First-principles data

WMoS4 (tungsten molybdenum sulfide) (No. 7), two-dimensional structure, 2-layer | PET-MAD-S 1.6+D3(BJ) (machine-learned potential) | cleavage energy E_cl: 0.51 J/m2
kaolinite (H4Al2Si2O9), two-dimensional structure, 2-layer | PET-MAD-S 1.6+D3(BJ) (machine-learned potential) | cleavage energy E_cl: 0.70 J/m2
Ni5AlSe2 (I4/mmm), sheet, 3 layers | vdW-DF3-opt1 (remark: doubtful) | cleavage energy E_cl: 0.36 J/m2
Mn2CoO6 (manganese cobalt oxide) (No. 12), two-dimensional structure, number of layers: 1 | rVV10 (remark: not the ground state) | cleavage energy E_cl: 0.42 J/m2
Ga8Te3Se5 (No. 8), two-dimensional structure, 2-layer | rVV10 | cleavage energy E_cl: 0.36 J/m2
ZrTaSn2Se8 (zirconium tantalum tin selenide) (No. 10), two-dimensional structure, 2-layer | r²SCAN+D3(BJ) (remark: doubtful: the cells may differ in a second way, such as a distortion that only some of them made, so their differences needn't come from the stated change) | cleavage energy E_cl: 0.32 J/m2
TiHf2S2Se4 (No. 12), two-dimensional structure, 2-layer | r²SCAN+D3(BJ) | cleavage energy E_cl: 0.38 J/m2
SnCl2 (C2/m), sheet, 1 layer | rVV10 | cleavage energy E_cl: 0.35 J/m2
tolbachite (CuCl2), two-dimensional structure, 2-layer | rev-vdW-DF2 | cleavage energy E_cl: 0.22 J/m2
Bi2STeI2 (Pm), sheet, 3 layers | r²SCAN+D3(BJ) | cleavage energy E_cl: 0.24 J/m2
epsilon-InSe, two-dimensional structure, number of layers: 1 | r²SCAN+D3(BJ) | cleavage energy E_cl: 0.25 J/m2
Pt3PdSe8 (platinum palladium selenide) (No. 166), two-dimensional structure, 2-layer | rev-vdW-DF2 | cleavage energy E_cl: 0.35 J/m2